When the band of the rock of CH3 bonded to C (mixed with the C-C stretch of CH2 bonded to C and Si; wag of CH2 bonded to C and Si; one mode per cell) at the reacting site after the step O-H* + Si(nPr)Cl3 → O-Si(nPr)Cl2* + HCl on SiO<sub>2</sub>(101) (α-cristobalite, 4.9 single silanols/nm²) (cell covering 1.6 square nanometres) is calculated with PBEsol (remark: not checked against measurements; the product may have lower forms), the infrared intensity (per cell, field normal to the surface) is 0.0 km/mol.